Computed values

[PBE0] Sb2S7 in P-1, -2% biaxial strain in the (001) plane: theoretical smallest direct gap = 2.659 eV
[r²SCAN] YTaBi2O8 in Cmmm: density of states within about 0.4 eV of the Fermi energy = 0.201 states/eV per atom